With CCSD(T)//ωB97X-D3(BJ), we obtain for gaseous InCl(OiPr) (name: chloro(isopropoxo)indium) (remark: not checked against measurements) an IP_vert of 8.33 eV, a VEA of 2.35 eV, an EA (adiabatic) of 3.06 eV and an E(neutral) − E(anion) at the anion's equilibrium geometry of 3.53 eV.
Calculations on the reaction [C6H5N]H* + Mo(NMe2)4 → [C6H5N]Mo(NMe2)3* + HNMe2 (Mo(NMe2)4 = tetrakis(dimethylamido)molybdenum) at a full inhibitor layer of aniline (bound by aniline → C6H6N* + ½ H2; 4.5 per nm²), less one molecule per cell, on bare (100) face of TiN (1.78 nm² surface unit cell, gas-phase pressure of 10 Pa) with transition-state theory on r²SCAN+rVV10 (remark: not checked against measurements; with estimated vibrations) yield a log₁₀ of the net reaction rate per surface site (s⁻¹) at 150 °C, side reactions ignored of -21.0, a log₁₀ of the net reaction rate per surface site (s⁻¹) at 250 °C, side reactions ignored of -18.3 and a log₁₀ of the net reaction rate per surface site (s⁻¹) at 350 °C, side reactions ignored of -16.4.
With rev-vdW-DF2//r²SCAN+rVV10, we obtain for the removal of one surface atom as Mo(g) on molybdenum (110) surface with a half-monolayer (2×1) oxygen overlayer in threefold hollow sites, after adsorption of 3.6 fluorine atoms per square nanometer (cell area 1.12 nm²) (remark: not checked against measurements; an upper bound) an energy of removal at the most favourable site found, using surface ligands where any are needed of 8.34 eV.
With r²SCAN+rVV10, we obtain for the reaction RuCp2 → C10H9Ru* + H* (by C-H scission; RuCp2 = bis(cyclopentadienyl)ruthenium) at a full inhibitor layer of 3-hexyne (bound by hexyne → C6H9* + ½ H2; 2.7 per nm²) on clean Cu(111) (supercell area of 1.48 nm²) (remark: an unconfirmed saddle; the inhibitors move aside, over an unknown barrier) a net Bader charge of the reacting Cu atom at the TS of 0.15 e, a net Bader charge of the reacting C atom at the TS of -0.28 e and a net Bader charge of the reacting H atom at the TS of -0.02 e.
Calculations on an O atom (neighbours Zn at 1.98 Å (which has 4 O), Zn at 1.99 Å (4 O), Zn at 2.13 Å (4 O), Zn at 2.15 Å (4 O); H at 2.27 Å; 2.27 Å from the defect) at interstitial H (charge 0; as H on metal; nearest metals Zn at 1.7 Å, Zn at 1.8 Å, Zn at 2.4 Å, Zn at 2.7 Å and Zn at 3.4 Å) in a-GaZnO (Ga:Zn = 1:5) with HSE06 on r²SCAN geometries (remark: a learned potential made the glass; the structure isn't a minimum in HSE06; this form is never the stable one in HSE06) yield a s-projected atomic spin population (PAW sphere) of 0.006 electrons and a np↑ − np↓ within the atomic PAW sphere of 0.119 electrons.
With rev-vdW-DF2, we obtain for the surface reaction SiI₂(ads) → SiI(ads) + I(ads) on C49-TiSi₂(021) with Si termination (lattice parameters a < c < b) (remark: the saddle has no imaginary mode on a rigid slab) a breaking Si-I bond distance at the TS of 3.16 Å, a net charge on the adsorbate at the saddle point (Bader partitioning) of -0.45 e and a ZPE correction to Ea,fwd of 0.00 eV.
Calculations on B-doped wurtzite Al₀.₆₇Sc₀.₃₃N with B on 2.08% of cation sites (fully relaxed Al₃₁Sc₁₆BN₄₈ supercell, one special quasi-random structure) with r²SCAN+rVV10 yield a volume per cation of 22.85 Å3, an axial ratio of 1.520 and a mean dimensionless internal parameter, u of 0.3963.
Calculations on an O atom (bonded to 2 Ga and 2 Zn at 1.85 to 2.16 Å) in amorphous In-Ga-Zn-O (In:Ga:Zn = 1:3:6) (defect-free quenched configuration #3) with r²SCAN with semicore states (remark: such values missed their lab check; a learned potential made the glass) yield a ¹⁷O quadrupolar coupling constant C_Q of 3.79 MHz.